First-principles data

r2SCAN predicts that hexagonal Hf2Sc3Sb3 in P63/mcm has an average interband ε₂ between 800 and 2500 nm of 28.
r2SCAN gives tetragonal NiCoSc2 in P4/mmm an average interband ε₂ between 800 and 2500 nm of 15.
r2SCAN predicts that tetragonal InPd2Y3 in P4/mmm has an average interband ε₂ between 800 and 2500 nm of 23.
r2SCAN gives SrPd9Ge2 in I41/amd an average interband ε₂ between 800 and 2500 nm of 40.
r2SCAN gives hexagonal Ru2Y3 in P63/m an average interband ε₂ between 800 and 2500 nm of 41.
r2SCAN gives YZr2Si2 in P4/mbm an average interband ε₂ between 800 and 2500 nm of 30.
r2SCAN gives orthorhombic Rh2GeAs in Pmc21 an average interband ε₂ between 800 and 2500 nm of 14.
r2SCAN predicts that rhombohedral Co4Hf3Mg in R-3m has an average interband ε₂ between 800 and 2500 nm of 16.
r2SCAN gives monoclinic Au4AgHf in C2/m an average interband ε₂ between 800 and 2500 nm of 21.
r2SCAN gives tetragonal CuPtNi2 in I4/mmm an average interband ε₂ between 800 and 2500 nm of 53.
r2SCAN predicts that monoclinic Zn2Au2Ag in C2/m has an average interband ε₂ between 800 and 2500 nm of 32.
r2SCAN gives tetragonal V2TaZrGe2 in P4mm an average interband ε₂ between 800 and 2500 nm of 40.
r2SCAN predicts that Hf2InN in P63/mmc has an average interband ε₂ between 800 and 2500 nm of 24.
r2SCAN predicts that orthorhombic Zn4YSr2Si4 in Immm has an average interband ε₂ between 800 and 2500 nm of 14.
r2SCAN predicts that tetragonal ZnRhNi2C in P4/mmm has an average interband ε₂ between 800 and 2500 nm of 33.
r2SCAN predicts that tetragonal ordered ZrTiSb0.5As0.5 in I4mm has an average interband ε₂ between 800 and 2500 nm of 31.
r2SCAN gives orthorhombic WSc2C3 in Pbam an average interband ε₂ between 800 and 2500 nm of 27.
r2SCAN predicts that orthorhombic Al2In3Sr3 in Cmcm has an average interband ε₂ between 800 and 2500 nm of 24.
r2SCAN predicts that orthorhombic GaMn3V4 in Pmmm has an average interband ε₂ between 800 and 2500 nm of 31.
r2SCAN predicts that tetragonal ZnIrMo in P4mm has an average interband ε₂ between 800 and 2500 nm of 35.
r2SCAN predicts that Sr2PtAl3 in P63/mmc has an average interband ε₂ between 800 and 2500 nm of 27.
r2SCAN predicts that tetragonal InHf2ScN in P4/mmm has an average interband ε₂ between 800 and 2500 nm of 19.
r2SCAN predicts that monoclinic Au2Pd2Ti in P21/m has an average interband ε₂ between 800 and 2500 nm of 36.
r²SCAN+rVV10 gives orthorhombic ZnSr2As in Amm2 an average interband ε₂ between 800 and 2500 nm of 4.4.